{"formula": "C2 Co1 Ti4", "sg": "Cmcm, orthorhombic", "case": "(1 1 0) slab", "xc": "r²SCAN", "surface energy per unit area [J m-2]": 2.61}
{"formula": "I6 Nb2 O5 W1", "sg": "C2, monoclinic", "case": "(4 0 -1) slab", "xc": "r²SCAN+D4", "surface energy per unit area [J m-2]": 0.16}
{"formula": "Ag2HgSnTe4", "sg": "I-42m", "case": "(001) surface", "xc": "r²SCAN+rVV10", "surface energy per unit area [J m-2]": 0.31}
{"formula": "F2 Ge1 Lu2 Ni1", "sg": "P3m1, trigonal", "case": "(10-12) slab, spin polarisation off", "xc": "r²SCAN", "remark": "perhaps lowered by a distortion", "surface energy per unit area [J m-2]": 0.78}
{"formula": "ordered Ta0.125Nb0.875Mn2Sn", "sg": "Pmm2, orthorhombic", "case": "(1 0 1) slab", "xc": "r²SCAN", "surface energy per unit area [J m-2]": 1.08}
{"formula": "dicalcium silicide", "sg": "Fm-3m, cubic", "case": "(3 3 1) slab", "xc": "r²SCAN", "surface energy per unit area [J m-2]": 0.71}
{"formula": "Li3 Nb1 Te4", "sg": "P-43m, cubic", "case": "(1 0 0) slab", "xc": "r²SCAN+rVV10", "surface energy per unit area [J m-2]": 0.27}
{"formula": "Ag1 F4 Na1", "sg": "I4/mcm, tetragonal", "case": "(0 0 1) slab", "xc": "r²SCAN", "surface energy per unit area [J m-2]": 0.49}
{"formula": "Al1 Ba1 O6 Ru1 Sr1", "sg": "F-43m, cubic", "case": "(1 0 0) slab", "xc": "r²SCAN", "remark": "may be polar", "surface energy per unit area [J m-2]": 1.31}
{"formula": "Cs3 I4 Tl1", "sg": "R-3m, rhombohedral", "case": "(0001) slab", "xc": "r²SCAN+rVV10", "surface energy per unit area [J m-2]": 0.22}
{"formula": "WFeB", "sg": "Pnma", "case": "(001) surface", "xc": "r²SCAN", "surface energy per unit area [J m-2]": 3.25}
{"formula": "CsMoO3F", "sg": "I-42m", "case": "(001) surface", "xc": "r²SCAN+rVV10", "remark": "may be polar", "surface energy per unit area [J m-2]": 1.41}
{"formula": "Bi3 In5 Sn1", "sg": "P-43m, cubic", "case": "(1 0 0) slab", "xc": "r²SCAN+rVV10", "surface energy per unit area [J m-2]": 0.50}
{"formula": "Hg1 S1 Sn1", "sg": "P21/m, monoclinic", "case": "(2 0 -1) slab", "xc": "r²SCAN+rVV10", "surface energy per unit area [J m-2]": 0.27}
{"formula": "Al6 Cu1 Fe2 Pd3", "sg": "P-3m1, trigonal", "case": "(0001) slab", "xc": "r²SCAN", "surface energy per unit area [J m-2]": 1.50}
{"formula": "S1 Sb2 Te2", "sg": "Pnma, orthorhombic", "case": "(1 0 1) slab", "xc": "r²SCAN+rVV10", "surface energy per unit area [J m-2]": 0.18}
{"formula": "Al1 Ir1 Si1", "sg": "Pnma, orthorhombic", "case": "(0 1 1) slab", "xc": "r²SCAN", "surface energy per unit area [J m-2]": 1.21}
{"formula": "CaFe15As32", "sg": "C2/m", "case": "(11-1) surface", "xc": "r²SCAN", "surface energy per unit area [J m-2]": 0.84}
{"formula": "Ti8Tc3Ni5", "sg": "Pm-3m", "case": "(100) surface", "xc": "r²SCAN", "surface energy per unit area [J m-2]": 2.54}
{"formula": "Al1 B1 Cu1 N4 P1", "sg": "I-4, tetragonal", "case": "(1 0 3) slab", "xc": "r²SCAN", "surface energy per unit area [J m-2]": 1.86}
{"formula": "hcp cobalt metal", "case": "(10-10) slab", "xc": "r²SCAN", "surface energy per unit area [J m-2]": 2.37, "experiment": "Co (β (HCP), P63/mmc): mean surface energy 2.1 J/m²"}
{"formula": "Hg1 Sn1 Sr1", "sg": "F-43m, cubic", "case": "(2 1 0) slab", "xc": "r²SCAN+rVV10", "surface energy per unit area [J m-2]": 0.80}
{"formula": "Cu1 Mn1 Rb1 Se2", "sg": "I-4m2, tetragonal", "case": "(1 0 5) slab", "xc": "r²SCAN", "surface energy per unit area [J m-2]": 0.39}
{"formula": "P3N5", "sg": "Pnnm", "case": "(110) surface", "xc": "r²SCAN", "surface energy per unit area [J m-2]": 0.95}